| Compound | Space group | System | Theory | Remark | Result |
|---|---|---|---|---|---|
| non-crystalline In-Ga oxide of metal composition In:Ga = 1:2 | - | Ga atom (bonded to 6 O; 3.15 Å from the defect) at interstitial H (charge -1; as H on metal; nearest metals In at 1.7 Å, In at 2.3 Å, Ga at 3.0 Å, In at 3.1 Å and Ga at 3.1 Å) | HSE06 on r2SCAN geometries | such values missed their lab check; a learned potential made the glass; usually not the lowest form at this charge | quadrupole coupling C_Q of ⁷¹Ga 23.8 MHz |
| gas-phase dissociative ionization e⁻ + Cu(nacnac)(NCMe) → Cu(nacnac) + MeCN⁺ + 2 e⁻ | - | NCMe: acetonitrile, nacnac: N,N'-dimethyl-2,4-pentanediiminato | r2SCAN-D4//ωB97X-D3(BJ) | not checked against measurements | thermochemical threshold energy at 0 K 12.97 eV |
| indium monophosphide | F-43m | Si_In substitutional defect in the In core of a 60° full dislocation, Burgers vector 1/2⟨110⟩, line along ⟨110⟩, glide plane (111), core structure: glide set, with a 5/7 ring and a single period, one defect per 16.7 Å of line | DFT-r2SCAN | not checked against measurements; includes the potential of a charged line, which depends on the cell | transition level above the bulk valence band (+1/-1, at the core) 0.85 eV |
| added nitrogen atom in amorphous Ru72B28 | - | in one cell, at the highest saddle of the easiest endless path, with nearby atoms Ru 1.90, Ru 1.92, Ru 2.00, Ru 2.03, B 2.05 Å away, without zero-point energy | PBEsol on rescaled r2SCAN geometries | not checked against measurements; a most stable site has a host atom moved to another place, and a lower one may have been missed; for H in metallic glasses such barriers are mostly above the measured ones; a learned potential made the glass | activation energy of diffusion 1.60 eV |
| monoclinic gallia | - | Ca-vacancy pair (Ca_Ga–V_Ga), on the Ga site with 4 O neighbours at a mean 1.84 Å and the Ga site with 6 O neighbours at a mean 2.00 Å, net spin 0 μB at charge -2 and 1 μB at charge -3, in a metastable form at charge -2 | DFT-HSE06 | one charge is never the lowest (negative U); may be a broken-symmetry spin state; the pair isn't bound at some charges; an unsure charge correction | mass-weighted displacement ΔQ between the charge states (-2/-3) 2.45 amu^½ Å; largest displacement of an atom between the charge states (-2/-3) 0.14 Å |
| non-crystalline In-Ga oxide of metal composition In:Ga = 3:1 | - | O atom (bonded to 4 In; 2.72 Å from the defect) at interstitial H (charge -1; as a hydroxyl; nearest metals In at 2.5 Å, In at 2.5 Å, In at 2.8 Å, In at 3.0 Å and In at 3.3 Å) | DFT-r2SCAN | not checked against measurements; a learned potential made the glass; it may ionize in a larger cell; metals trap two of the electrons, and in HSE06 such forms are almost never as stable as charge +1; includes a lasting rearrangement of the glass; without the cell's charged background, about 0.2 eV higher per unit of positive charge; with the core hole its sign may differ | initial-state O 1s binding-energy shift (relative to its element's mean in the defect-free film) 0.42 eV; initial-state O 1s binding-energy shift (relative to the same atom without the defect) -0.04 eV |
| pristine palladium (111) substrate | - | surface Pd atom (bonded to 9 Pd, and to C of the adsorbate; 0.2 Å above the adsorbate-free surface's top heavy atom; one of 2 alike) beside reacted GaMe3 (split into CH3Ga (on Pd) and 2 × CH3 (on Pd)), coverage 0.95 per nm² | r2SCAN on r2SCAN+rVV10 geometries | other products may be lower | Bader charge of Pd (ground state) 0.08 e; Bader charge of Pd (with the core hole, counting its charge) 0.21 e |
| the reaction SiH4* → SiH3* + H* on Ni/Si-terminated NiSi(111) precovered with 1.9 dmap per nm² | - | 1.54 nm² cell, dmap: 1-dimethylamino-2-propoxide | RPBE//rev-vdW-DF2 | not checked against measurements; an adsorbed state may be short-lived; the layer rearranges into a lower form than its reference; the layer has a lower arrangement that the search missed | reaction energy (each species adsorbed separately) -0.78 eV |
| wurtzite ZnO, clean (10-10) surface | - | ordered monolayer of the sulfonic acid C8H18O3S (R-SO3H → RSO3* + H*, R = octyl, H* on a surface anion), 3.98 molecules per nm², 2 per cell | rev-vdW-DF2 | not checked against measurements | reaction energy per molecule (from the uncoated surface and the gas, negative if favourable) -3.10 eV; reaction energy per area (from the uncoated surface and the gas, negative if favourable) -12.3 eV/nm² |
| non-crystalline In-Zn oxide of metal composition In:Zn = 2:1 | - | O atom (bonded to 2 In and 1 Zn at 1.96 to 2.13 Å), defect-free, quenched sample 6 | LAK on r2SCAN geometries | such values missed their lab check; a learned potential made the glass | quadrupole coupling C_Q of ¹⁷O 2.74 MHz |
| cubic BAs | F-43m | Cu on B's site, charge -2 | r2SCAN + T-matrix | not checked against measurements | lowest resonant phonon-scattering frequency (sharp or broad, from the scattering phase shifts) 3.6 THz |
| Si DB (N_3 back-bonds) with added Br near the SiO2/Si3N4 interface | - | 6.8 Å into the amorphous Si3N4 from interface 1 | HISS | one site in one model; a nearby site is lower; a lower state of another sort isn't counted; the site was built around H, so may be tight; a lower structure may be missing; not checked against measurements | binding energy (positive if bound) relative to a free Br atom (charge 0 before and after) 2.69 eV |
| a-In–Ga–Zn–O with cation ratio In:Ga:Zn = 2:1:1 | - | H atom (neighbours Zn at 1.67 Å (which has 3 O), In at 1.83 Å (4 O); nearest O at 2.32 and 2.72 Å) at an O vacancy with one H 3.4 Å away (charge 0; as H on metal; the missing O was bonded to 3 In and 1 Zn; the metals nearest to the vacant site are Ga at 1.7 Å, In at 1.8 Å, In at 2.3 Å, Zn at 2.9 Å and In at 3.6 Å) | DFT-r2SCAN | a learned potential made the glass; this form is never the stable one in HSE06 | net s spin on the atom (in its PAW sphere) 0.003 electrons |
| Zr-substituted PtSi(011) (Si-terminated, one Si → Zr, site depth 3.1 Å) | - | axes b < a < c | BEEF-vdW on rescaled rev-vdW-DF2 geometries | the same calculation in rev-vdW-DF2 missed its lab check on pure metals | substitution energy (Zr taken from solid Zr, Si returned to solid Si) -0.16 eV; segregation energy (from the like site 5.1 Å deep, negative if this site is favored) -0.50 eV |
| gas-phase ligand-exchange TS for Pt(CH2CHCH2)2 + BH3 → PtH(CH2CHCH2) + BH2CH2CHCH2 | - | singlet path, step 1 of 2 | ωB97X-D3(BJ) | - | magnitude of the imaginary frequency 206 cm-1; Pt-B distance (additional bond between the two reactants) 2.44 Å; Pt-B Mayer bond order (additional bond between the two reactants) 0.20; total Hirshfeld charge on the first reactant's atoms 0.32 e |
| hydroxylated MgO(111), with 13.1 bridging OH per nm² | - | reaction O-H* + Ti(NMe2)4 → O-Ti(NMe2)3* + HNMe2 (first ligand exchange), 0.91 nm² cell | HSE06-D3(BJ)//r2SCAN+rVV10 | r2SCAN+rVV10 missed its lab check on barriers; a higher saddle may lie on the way; crowded by its periodic images | activation barrier (from the adsorbed state) 0.89 eV; transition-state energy (relative to the separated reactants) -0.21 eV; reverse barrier (from the adsorbed products) 1.21 eV; overall barrier (largest rise from any state to a later one, desorption included) 0.89 eV |